Compound, Space group, Functional, Calculated bandgap [eV]
Sn2LuCsO6, P63/mcm, HSE06 hybrid DFT, 4.4